We ran r2SCAN+rVV10 on glassy Ge₀.₄₆As₀.₁₇Te₀.₂₄Se₀.₁₃ (remark: a learned potential made the glass) and found that its specific heat capacity in the harmonic approximation at 100 K is 0.205 J/g·K, its specific heat capacity in the harmonic approximation at 150 K is 0.242 J/g·K, its specific heat capacity in the harmonic approximation at 200 K is 0.260 J/g·K, its specific heat capacity in the harmonic approximation at 250 K is 0.269 J/g·K, its specific heat capacity in the harmonic approximation at 300 K is 0.274 J/g·K and its specific heat capacity in the harmonic approximation at 400 K is 0.279 J/g·K.
We ran r2SCAN+rVV10 on glassy Si–C (56 at.% Si and 44 at.% C, ρ = 2.342 g/cm³) (remark: a learned potential made the glass) and found that its specific heat capacity in the harmonic approximation at 500 K is 0.990 J/g·K and its specific heat capacity in the harmonic approximation at 600 K is 1.04 J/g·K.
We ran r²SCAN on a-Fe₀.₅₅Co₀.₂Ta₀.₀₅B₀.₂ (remark: a learned potential made the glass) and found that its specific heat capacity in the harmonic approximation at 500 K is 0.435 J/g·K and its specific heat capacity in the harmonic approximation at 600 K is 0.442 J/g·K.
We ran r2SCAN+rVV10 on amorphous Sb54Ge7Te25Se14 (remark: a learned potential made the glass) and found that its specific heat capacity in the harmonic approximation at 100 K is 0.178 J/g·K, its specific heat capacity in the harmonic approximation at 150 K is 0.198 J/g·K, its specific heat capacity in the harmonic approximation at 200 K is 0.207 J/g·K, its specific heat capacity in the harmonic approximation at 250 K is 0.211 J/g·K, its specific heat capacity in the harmonic approximation at 300 K is 0.214 J/g·K and its specific heat capacity in the harmonic approximation at 400 K is 0.216 J/g·K.
When glassy Zn₀.₇₅Sn₀.₂₅Ox is calculated with r2SCAN+rVV10 (remark: a learned potential made the glass), the specific heat capacity in the harmonic approximation at 500 K is 0.518 J/g·K and the specific heat capacity in the harmonic approximation at 600 K is 0.532 J/g·K.
When amorphous Sb20Ge14Se50S16 is calculated with r2SCAN+rVV10 (remark: a learned potential made the glass), the specific heat capacity in the harmonic approximation at 100 K is 0.214 J/g·K, the specific heat capacity in the harmonic approximation at 150 K is 0.256 J/g·K, the specific heat capacity in the harmonic approximation at 200 K is 0.278 J/g·K, the specific heat capacity in the harmonic approximation at 250 K is 0.290 J/g·K, the specific heat capacity in the harmonic approximation at 300 K is 0.297 J/g·K and the specific heat capacity in the harmonic approximation at 400 K is 0.304 J/g·K.
We ran r²SCAN on a-Pd–Si (80 at.% Pd and 20 at.% Si) (remark: a learned potential made the glass) and found that its specific heat capacity in the harmonic approximation at 500 K is 0.268 J/g·K and its specific heat capacity in the harmonic approximation at 600 K is 0.270 J/g·K.
When amorphous Si91B9 oxynitride with 24% N is calculated with r2SCAN+rVV10 (remark: a learned potential made the glass), the specific heat capacity in the harmonic approximation at 500 K is 0.984 J/g·K and the specific heat capacity in the harmonic approximation at 600 K is 1.05 J/g·K.
When amorphous C57Si27H16 at 2.452 g/cm³ is calculated with r2SCAN+rVV10 (remark: a learned potential made the glass), the specific heat capacity in the harmonic approximation at 100 K is 0.180 J/g·K, the specific heat capacity in the harmonic approximation at 150 K is 0.348 J/g·K, the specific heat capacity in the harmonic approximation at 200 K is 0.512 J/g·K, the specific heat capacity in the harmonic approximation at 250 K is 0.662 J/g·K, the specific heat capacity in the harmonic approximation at 300 K is 0.795 J/g·K and the specific heat capacity in the harmonic approximation at 400 K is 1.01 J/g·K.
We ran r²SCAN on a-Ni₀.₅W₀.₂₄Ir₀.₁₄B₀.₁₂ (remark: a learned potential made the glass) and found that its specific heat capacity in the harmonic approximation at 100 K is 0.136 J/g·K, its specific heat capacity in the harmonic approximation at 150 K is 0.177 J/g·K, its specific heat capacity in the harmonic approximation at 200 K is 0.199 J/g·K, its specific heat capacity in the harmonic approximation at 250 K is 0.212 J/g·K, its specific heat capacity in the harmonic approximation at 300 K is 0.221 J/g·K and its specific heat capacity in the harmonic approximation at 400 K is 0.230 J/g·K.
We ran r2SCAN+rVV10 on glassy BaO–Bi₂O₃–SiO₂ (28.7 mol% BaO, 27.9 mol% Bi₂O₃, 43.3 mol% SiO₂) (remark: a learned potential made the glass) and found that its specific heat capacity in the harmonic approximation at 500 K is 0.359 J/g·K and its specific heat capacity in the harmonic approximation at 600 K is 0.372 J/g·K.
We ran r2SCAN+rVV10 on glassy Ge₀.₄₅As₀.₁₇Se₀.₃₈ (remark: a learned potential made the glass) and found that its specific heat capacity in the harmonic approximation at 100 K is 0.223 J/g·K, its specific heat capacity in the harmonic approximation at 150 K is 0.271 J/g·K, its specific heat capacity in the harmonic approximation at 200 K is 0.294 J/g·K, its specific heat capacity in the harmonic approximation at 250 K is 0.306 J/g·K, its specific heat capacity in the harmonic approximation at 300 K is 0.313 J/g·K and its specific heat capacity in the harmonic approximation at 400 K is 0.321 J/g·K.
We ran r2SCAN+rVV10 on glassy Ga₀.₅₅In₀.₂₃Zn₀.₂₂Ox (remark: a learned potential made the glass) and found that its specific heat capacity in the harmonic approximation at 100 K is 0.199 J/g·K, its specific heat capacity in the harmonic approximation at 150 K is 0.290 J/g·K, its specific heat capacity in the harmonic approximation at 200 K is 0.359 J/g·K, its specific heat capacity in the harmonic approximation at 250 K is 0.411 J/g·K, its specific heat capacity in the harmonic approximation at 300 K is 0.450 J/g·K and its specific heat capacity in the harmonic approximation at 400 K is 0.499 J/g·K.
We ran r2SCAN+rVV10 on amorphous Zr58Hf42 oxynitride with 20% N (remark: a learned potential made the glass) and found that its specific heat capacity in the harmonic approximation at 100 K is 0.138 J/g·K, its specific heat capacity in the harmonic approximation at 150 K is 0.211 J/g·K, its specific heat capacity in the harmonic approximation at 200 K is 0.268 J/g·K, its specific heat capacity in the harmonic approximation at 250 K is 0.311 J/g·K, its specific heat capacity in the harmonic approximation at 300 K is 0.341 J/g·K and its specific heat capacity in the harmonic approximation at 400 K is 0.381 J/g·K.
We ran r2SCAN+rVV10 on glassy Si₀.₆La₀.₄O₁.₈ (remark: a learned potential made the glass) and found that its specific heat capacity in the harmonic approximation at 500 K is 0.577 J/g·K and its specific heat capacity in the harmonic approximation at 600 K is 0.605 J/g·K.
When glassy Si₀.₇₅P₀.₂₅O₂.₁₂ is calculated with r2SCAN+rVV10 (remark: a learned potential made the glass), the specific heat capacity in the harmonic approximation at 500 K is 0.963 J/g·K and the specific heat capacity in the harmonic approximation at 600 K is 1.03 J/g·K.
When a-Fe₀.₆₇Y₀.₂B₀.₁₃ is calculated with r²SCAN (remark: a learned potential made the glass), the specific heat capacity in the harmonic approximation at 100 K is 0.240 J/g·K, the specific heat capacity in the harmonic approximation at 150 K is 0.316 J/g·K, the specific heat capacity in the harmonic approximation at 200 K is 0.358 J/g·K, the specific heat capacity in the harmonic approximation at 250 K is 0.382 J/g·K, the specific heat capacity in the harmonic approximation at 300 K is 0.398 J/g·K and the specific heat capacity in the harmonic approximation at 400 K is 0.416 J/g·K.
When glassy Si₀.₆₄P₀.₂B₀.₀₉Al₀.₀₇O₂.₀₂ is calculated with r2SCAN+rVV10 (remark: a learned potential made the glass), the specific heat capacity in the harmonic approximation at 500 K is 0.982 J/g·K and the specific heat capacity in the harmonic approximation at 600 K is 1.05 J/g·K.
When glassy Hf₀.₃₈Zr₀.₂₄Ta₀.₂₁Nb₀.₁₇O₂.₁₉ is calculated with r2SCAN+rVV10 (remark: a learned potential made the glass), the specific heat capacity in the harmonic approximation at 100 K is 0.137 J/g·K, the specific heat capacity in the harmonic approximation at 150 K is 0.206 J/g·K, the specific heat capacity in the harmonic approximation at 200 K is 0.261 J/g·K, the specific heat capacity in the harmonic approximation at 250 K is 0.302 J/g·K, the specific heat capacity in the harmonic approximation at 300 K is 0.332 J/g·K and the specific heat capacity in the harmonic approximation at 400 K is 0.372 J/g·K.
When a-Fe₀.₃₉Co₀.₃₁Si₀.₁B₀.₂ is calculated with r²SCAN (remark: a learned potential made the glass), the specific heat capacity in the harmonic approximation at 100 K is 0.226 J/g·K, the specific heat capacity in the harmonic approximation at 150 K is 0.332 J/g·K, the specific heat capacity in the harmonic approximation at 200 K is 0.399 J/g·K, the specific heat capacity in the harmonic approximation at 250 K is 0.442 J/g·K, the specific heat capacity in the harmonic approximation at 300 K is 0.470 J/g·K and the specific heat capacity in the harmonic approximation at 400 K is 0.504 J/g·K.
We ran r2SCAN+rVV10 on glassy aluminum boron zirconium oxynitride (B/(Al+B+Zr) = 0.21, Zr/(Al+B+Zr) = 0.15, N/(N+O) = 0.14) (remark: a learned potential made the glass) and found that its specific heat capacity in the harmonic approximation at 500 K is 0.891 J/g·K and its specific heat capacity in the harmonic approximation at 600 K is 0.943 J/g·K.
We ran r2SCAN+rVV10 on amorphous Si88H12 at 2.167 g/cm³ (remark: a learned potential made the glass) and found that its specific heat capacity in the harmonic approximation at 100 K is 0.305 J/g·K, its specific heat capacity in the harmonic approximation at 150 K is 0.476 J/g·K, its specific heat capacity in the harmonic approximation at 200 K is 0.607 J/g·K, its specific heat capacity in the harmonic approximation at 250 K is 0.699 J/g·K, its specific heat capacity in the harmonic approximation at 300 K is 0.762 J/g·K and its specific heat capacity in the harmonic approximation at 400 K is 0.840 J/g·K.
We ran r2SCAN+rVV10 on glassy Al₀.₆₁La₀.₂₅Zr₀.₁₄O₁.₅₇ (remark: a learned potential made the glass) and found that its specific heat capacity in the harmonic approximation at 100 K is 0.191 J/g·K, its specific heat capacity in the harmonic approximation at 150 K is 0.299 J/g·K, its specific heat capacity in the harmonic approximation at 200 K is 0.388 J/g·K, its specific heat capacity in the harmonic approximation at 250 K is 0.457 J/g·K, its specific heat capacity in the harmonic approximation at 300 K is 0.510 J/g·K and its specific heat capacity in the harmonic approximation at 400 K is 0.581 J/g·K.
We ran r2SCAN+rVV10 on amorphous Si36N35C29 at 2.756 g/cm³ (remark: a learned potential made the glass) and found that its specific heat capacity in the harmonic approximation at 100 K is 0.162 J/g·K, its specific heat capacity in the harmonic approximation at 150 K is 0.323 J/g·K, its specific heat capacity in the harmonic approximation at 200 K is 0.477 J/g·K, its specific heat capacity in the harmonic approximation at 250 K is 0.614 J/g·K, its specific heat capacity in the harmonic approximation at 300 K is 0.730 J/g·K and its specific heat capacity in the harmonic approximation at 400 K is 0.905 J/g·K.
We ran r2SCAN+rVV10 on glassy Si₀.₆₃B₀.₂₁K₀.₁₆O₁.₆₆ (remark: a learned potential made the glass) and found that its specific heat capacity in the harmonic approximation at 100 K is 0.306 J/g·K, its specific heat capacity in the harmonic approximation at 150 K is 0.447 J/g·K, its specific heat capacity in the harmonic approximation at 200 K is 0.566 J/g·K, its specific heat capacity in the harmonic approximation at 250 K is 0.667 J/g·K, its specific heat capacity in the harmonic approximation at 300 K is 0.753 J/g·K and its specific heat capacity in the harmonic approximation at 400 K is 0.887 J/g·K.
When a-W₀.₆₅Al₀.₀₆Si₀.₂₉ is calculated with r²SCAN (remark: a learned potential made the glass; some cells are partly ordered), the specific heat capacity in the harmonic approximation at 500 K is 0.186 J/g·K and the specific heat capacity in the harmonic approximation at 600 K is 0.188 J/g·K.
We ran r2SCAN+rVV10 on glassy Sn₀.₅₁Zn₀.₃₅In₀.₁₄Ox (remark: a learned potential made the glass) and found that its specific heat capacity in the harmonic approximation at 500 K is 0.465 J/g·K and its specific heat capacity in the harmonic approximation at 600 K is 0.479 J/g·K.
We ran r2SCAN+rVV10 on amorphous Y36Zr35La29 oxide (remark: a learned potential made the glass) and found that its specific heat capacity in the harmonic approximation at 100 K is 0.179 J/g·K, its specific heat capacity in the harmonic approximation at 150 K is 0.269 J/g·K, its specific heat capacity in the harmonic approximation at 200 K is 0.334 J/g·K, its specific heat capacity in the harmonic approximation at 250 K is 0.379 J/g·K, its specific heat capacity in the harmonic approximation at 300 K is 0.410 J/g·K and its specific heat capacity in the harmonic approximation at 400 K is 0.447 J/g·K.
When glassy Zn₀.₇₇In₀.₁₃Si₀.₁O₁.₁₇ is calculated with r2SCAN+rVV10 (remark: a learned potential made the glass), the specific heat capacity in the harmonic approximation at 500 K is 0.560 J/g·K and the specific heat capacity in the harmonic approximation at 600 K is 0.578 J/g·K.
When glassy Hf₀.₇₂W₀.₂₈O₂.₂₈ is calculated with r2SCAN+rVV10 (remark: a learned potential made the glass), the specific heat capacity in the harmonic approximation at 100 K is 0.124 J/g·K, the specific heat capacity in the harmonic approximation at 150 K is 0.180 J/g·K, the specific heat capacity in the harmonic approximation at 200 K is 0.223 J/g·K, the specific heat capacity in the harmonic approximation at 250 K is 0.256 J/g·K, the specific heat capacity in the harmonic approximation at 300 K is 0.281 J/g·K and the specific heat capacity in the harmonic approximation at 400 K is 0.314 J/g·K.
We ran r2SCAN+rVV10 on glassy Ge₀.₈₉Ti₀.₁₁O₂ (remark: a learned potential made the glass) and found that its specific heat capacity in the harmonic approximation at 500 K is 0.628 J/g·K and its specific heat capacity in the harmonic approximation at 600 K is 0.656 J/g·K.
When a-Fe₀.₇₁B₀.₂₉ is calculated with r²SCAN (remark: a learned potential made the glass), the specific heat capacity in the harmonic approximation at 100 K is 0.223 J/g·K, the specific heat capacity in the harmonic approximation at 150 K is 0.332 J/g·K, the specific heat capacity in the harmonic approximation at 200 K is 0.403 J/g·K, the specific heat capacity in the harmonic approximation at 250 K is 0.450 J/g·K, the specific heat capacity in the harmonic approximation at 300 K is 0.482 J/g·K and the specific heat capacity in the harmonic approximation at 400 K is 0.520 J/g·K.